DFT results

crystal	symmetry	case	method	remark	result
gaseous SnCl3(SMe)⁺	-	doublet, cation of: trichloro(methanethiolato)tin	ωB97X-D3(BJ)	-	highest Hirshfeld spin population on one Cl atom 0.01; Hirshfeld spin population on the methanethiolato ligand 0.96
the gas-phase reaction SH2 → S + H2	-	-	ωB97M(2)//PBE0-D3(BJ)	not checked against measurements	reaction enthalpy at 298 K 301.0 kJ/mol
OH-terminated amorphous SiO$_{2}$ (4.1 OH nm⁻²)	-	reaction [C4H11O2Si]* + Mo(CO)6 → [C4H11O2Si]Mo(CO)5* + CO at a full inhibitor layer of butyltrihydroxysilane (bound by Si(nBu)(OH)3 + H* → SiC4H11O2* + H2O; 2.8 per nm²), 1.45 nm² surface unit cell, gas-phase pressure of 10 Pa	transition-state theory on r2SCAN+rVV10	not checked against measurements; an unconfirmed saddle; one patch of a glass that a learned potential made; the slab has a lower form; with estimated vibrations	Arrhenius activation energy of the reaction from the adsorbed state (250 °C) 1.35 eV; log10 of the prefactor of the reaction from the adsorbed state in s⁻¹ (250 °C) 12.4; log10 of the rate constant of the reaction from the adsorbed state in s⁻¹ (250 °C) -0.7; log10 of the reverse rate constant in s⁻¹ (250 °C) 8.3; log10 of the reaction probability per collision (250 °C) -11.7
clean (100) surface of TiN	-	reaction [C4H4N]* + Ru(tmm)(CO)3 → [C4H4N]Ru(tmm)(CO)2* + CO (Ru(tmm)(CO)3 = tricarbonyl(trimethylenemethane)ruthenium) at a full inhibitor layer of pyrrole (bound by pyrrole → C4H4N* + ½ H2; 3.9 per nm²), less one molecule per cell,, 1.78 nm² surface unit cell, gas-phase pressure of 10 Pa	transition-state theory on r2SCAN+rVV10	not checked against measurements; an unconfirmed saddle; with estimated vibrations	log10 of the net rate per site in s⁻¹, ignoring competing reactions (150 °C) -7.4; log10 of the net rate per site in s⁻¹, ignoring competing reactions (250 °C) -5.5; log10 of the net rate per site in s⁻¹, ignoring competing reactions (350 °C) -4.7
a-InZnO (In:Zn = 1:2)	-	In atom (bonded to 5 O; 3.56 Å from the defect) at interstitial H (charge -1; as a hydroxyl; nearest metals Zn at 2.3 Å, Zn at 2.6 Å, Zn at 2.6 Å, Zn at 2.6 Å and Zn at 2.7 Å)	HSE06 on r2SCAN geometries	such values missed their lab check, which had only other elements; a learned potential made the glass; it may ionize in a larger cell; metals trap two of the electrons, and in HSE06 such forms are almost never as stable as charge +1; the sign means little, as η is near 1	quadrupole coupling C_Q of ¹¹⁵In 162 MHz
substitutional C on the O site in the TaC(001)/m-HfO$_{2}$(001)/TaC(001) metal–insulator–metal stack	-	N = 7.5×10¹³ cm⁻², 1.3 Å from the electrode's outermost plane at interface 1, site with 2 Hf and 1 Ta bonds	DFT-HSE06	one site in one model; the defect moves or rebonds away from this site	number of Bader electrons that the electrode gains from the defect -0.13; Bader charge of the C atom -1.20 e
InGaZnO$_{4}$ in non-crystalline form	-	reaction Ga-O + HF → Ga-F + H-O of one molecule with one Ga-O bond, single site picked for low TS energy, d(Ga–O) = 2 Å, attacked Ga coordination 5 O, leaving O coordination 2 Ga + 2 In, angles to the bond at that O = 93°, 100°, 121°	r2SCAN on r2SCAN+rVV10 geometries	the same calculation in r2SCAN+rVV10 missed its lab check on reaction energies; a learned potential made the glass; other bonds change too; the search is unsure in glasses with a metal; the molecule splits at another bond first; the attacked bond doesn't fully break	reaction energy (from the free gas and the empty glass, negative if favourable) -0.90 eV
shorted PbTiO$_{3}$-based FeCAP (P4mm phase, (001) orientation) with Pt(001) electrodes	-	17 cation planes thick, ending in TiO2, fcc Pt strained to fit the film, abrupt single-domain model, with Zr in place of all the outermost cations at its top interface, polarized away from the top interface, planes counted from the interface that the polarization points away from	r2SCAN+rVV10	not checked against measurements	density of states at the Fermi level in cation plane 13 0.00072 per eV per cation; density of states at the Fermi level in cation plane 14 0.00070 per eV per cation; density of states at the Fermi level in cation plane 15 0.022 per eV per cation; density of states at the Fermi level in cation plane 16 0.042 per eV per cation; density of states at the Fermi level in cation plane 17 0.29 per eV per cation
Si(100)-(2×1), with one OH and one H on each dimer, and every OH on the same side of the row	-	band of the antisymmetric C-H stretch of CH3 bonded to C (6 modes per cell) at the reacting site after the step O-H* + Hf(NEtMe)4 → O-Hf(NEtMe)3* + HNEtMe, 1.2 nm² cell	DFT-PBEsol	the product may have lower forms	mean length of the stretching bonds 1.103 Å
cubic Sc$_{2}$O$_{3}$	Ia$\bar{3}$	lithium at an interstitial site (Li$_\text{i}$), in the energetically most favorable arrangement on its migration route	DFT-PBEsol	a rival form or path lies close; not checked against measurements	lowest principal value of the elastic dipole (positive if it expands the crystal) (charge +1, Fermi level at the valence band top) 3.9 eV; middle principal value of the elastic dipole (positive if it expands the crystal) (charge +1, Fermi level at the valence band top) 5.0 eV; highest principal value of the elastic dipole (positive if it expands the crystal) (charge +1, Fermi level at the valence band top) 7.0 eV
amorphous In-Ga-Zn oxide (In:Ga:Zn = 1:1:4)	-	12 O atoms (those within 4 Å of the defect) at an O vacancy (charge +2; the missing O was bonded to 1 In and 3 Zn; nearest metals Zn at 1.9 Å, Zn at 2.1 Å, In at 2.2 Å, Zn at 2.5 Å and Zn at 3.6 Å)	DFT-r2SCAN	not checked against measurements; a learned potential made the glass; without the cell's charged background, about 0.2 eV higher per unit of positive charge	mean initial-state O 1s binding-energy shift (relative to the same atoms without the defect) 0.33 eV
SiGe (space group F-43m) doped with 3.7×10²⁰ cm⁻³ B occupying 1.56% of the Si sublattice	-	long-range-ordered alloy, regularly spaced neutral dopants, constrained to the pristine r2SCAN cell	DFT-r2SCAN	not checked against measurements	mean linear lattice strain if the cell were freed -0.207 %; linear lattice strain per dopant density -5.64 Å³; theoretical change in the band gap from the dopants' lattice strain alone -0.010 eV
monoclinic (P21/c) HfO2 with Al on 12.5% of the cation sites and F on 6.25% of the anion sites	-	stress-free, one quasi-random Hf28Al4O60F4 cell	r2SCAN+rVV10	-	mean Born effective charge of Al 3.34 e; mean Born effective charge of Hf 5.04 e; mean Born effective charge of O -2.48 e; mean Born effective charge of F -1.47 e
one Na atom on free-standing monolayer 1H-MoS2 with O in place of one S of the upper face	-	at the transition state for passing through	r2SCAN+rVV10	-	height above the sheet's mid-plane -0.14 Å; Bader charge of Na 0.79 e; Hirshfeld moment of Na 0.01 μB; net spin moment 1 μB; shortest Na-O distance 2.02 Å; shortest Na-Mo distance 2.30 Å
amorphous Si$_{3}$N$_{4}$ with surface densities of 4.3 NH$_{2}$ and 4.3 NH per nm²	-	reaction [C5H7O2]* + Ru(EtCp)(NC4H4) → EtCp* + [C5H7O2]Ru(NC4H4) (Ru(EtCp)(NC4H4) = (ethylcyclopentadienyl)(pyrrolyl)ruthenium) at a full inhibitor layer of acetylacetone (enol) (bound by Hacac + NH2* → C5H7O2* + NH3; 3.4 per nm²), 1.16 nm² surface unit cell, gas-phase pressure of 10 Pa	transition-state theory on r2SCAN+rVV10	not checked against measurements; from a constrained structure, not a true saddle; its edge-sharing tetrahedra may be unusually reactive; one patch of a glass that a learned potential made; the slab has a lower form; with estimated vibrations	log10 of the prefactor of the reaction from the adsorbed state in s⁻¹ (250 °C) 12.2; log10 of the rate constant of the reaction from the adsorbed state in s⁻¹ (250 °C) -58.9
R3m-phase InGaZnO$_{4}$ doped on the Zn site at Ge/(Ge + Zn) = 25 at.% (3.1×10²¹ Ge atoms/cm³)	-	crystal with separate Ga and Zn layers, neutral dopants in a periodic supercell, undoped r2SCAN lattice parameters, without SOC	TASK on r2SCAN geometries	not checked against measurements; the valence band edge is ill-defined	shift on doping of the lowest level into which the valence band edge splits -1.071 eV; spectral weight of the lowest level into which the valence band edge splits 25 %; shift on doping of the second-lowest level into which the valence band edge splits -0.496 eV; spectral weight of the second-lowest level into which the valence band edge splits 44 %
hydrogen-transfer step CH$_{3}$OH* + Me-amd* → CH$_{3}$O* + HMe-amd* over Ir(111)	-	HMe-amd: N,N'-dimethylacetamidine, Me-amd: N,N'-dimethylacetamidinate	r2SCAN+rVV10//rev-vdW-DF2	not checked against measurements	reaction energy (each species adsorbed separately) 0.26 eV
a-GaZnO (Ga:Zn = 1:1)	-	O atom (bonded to 2 Ga and 1 Zn; 3.25 Å from the defect) at interstitial H (charge +1; as a hydroxyl; nearest metals Ga at 2.4 Å, Ga at 2.5 Å, Ga at 2.5 Å, Zn at 2.6 Å and Zn at 2.7 Å)	HSE06 on r2SCAN geometries	such values missed their lab check; a learned potential made the glass	quadrupole coupling C_Q of ¹⁷O 6.55 MHz
gas-phase reaction TaF4(NHMe) → TaF4 + NHMe	-	-	PBE0-D3(BJ)	-	Ta-N distance to the leaving ligand in the reactant 1.937 Å; total Wiberg-Mayer bond order to the leaving ligand 1.14; relaxed force constant of the bond that breaks 422 N/m; Bader charge on the leaving ligand in the reactant -0.42 e; electronic dissociation energy to unrelaxed fragments 433 kJ/mol
clean Mo(110) surface	-	tricarbonyl(trimethylenemethane)ruthenium adsorbed on a full inhibitor layer of ethanol (bound by EtOH → C2H5O* + ½ H2; 5.9 per nm²), 1.54 nm² surface unit cell, gas-phase pressure of 10 Pa	transition-state theory on rev-vdW-DF2//r2SCAN+rVV10	not checked against measurements; it binds more strongly between the inhibitors; with estimated vibrations	log10 of the equilibrium fractional coverage by the intact molecule, ignoring reactions (250 °C) -11.0
Cu	Fm-3m	Y on Cu's site at the top of the slip by 1/6[11-2] on (111)	RPBE on r2SCAN geometries	not checked against measurements	segregation energy (on the site nearest the fault plane, negative if bound) -0.191 eV
reaction cyclo[CH(SiCl)CHCHCHCH]* → cyclo[CH(Si)CHCHCHCH]* + Cl* on Ni/Si-terminated NiSi(010) (axes b < a < c)	-	-	harmonic transition-state theory on r2SCAN+rVV10//rev-vdW-DF2	the same calculation in rev-vdW-DF2 missed its lab check on barriers	log10 of the forward rate constant in s⁻¹ (200 °C) 7.7; log10 of the forward rate constant in s⁻¹ (300 °C) 8.6; log10 of the forward rate constant in s⁻¹ (400 °C) 9.2
gaseous HfCl3(NHtBu)⁺	-	doublet, cation of: (tert-butylamido)trichlorohafnium	ωB97X-D3(BJ)	-	Hirshfeld charge on the Hf atom 0.76 e; least positive Hirshfeld charge on one Cl atom -0.10 e; most positive Hirshfeld charge on one Cl atom -0.09 e; Hirshfeld charge on the tert-butylamido ligand 0.54 e; Hirshfeld spin population on the Hf atom 0.04; lowest Hirshfeld spin population on one Cl atom 0.00
a-In–Ga–Zn–O with cation ratio In:Ga:Zn = 10:1:1	-	In atom (with a share of the trapped electrons; neighbours O at 2.06, 2.15, 2.30 and 2.40 Å; H at 1.75 Å; nearest metal Ga at 3.24 Å; 1.75 Å from the defect) at an O vacancy holding one H (charge -1; as H on metal; the missing O was bonded to 3 In; nearest metals Ga at 1.6 Å, In at 2.1 Å, In at 2.1 Å, In at 2.2 Å and In at 3.9 Å)	LAK on r2SCAN geometries	such values missed their lab check, which had only other elements; a learned potential made the glass; it may ionize in a larger cell; metals trap two of the electrons, and in HSE06 such forms are almost never as stable as charge +1	quadrupole coupling C_Q of ¹¹⁵In -473 MHz; field-gradient asymmetry η 0.31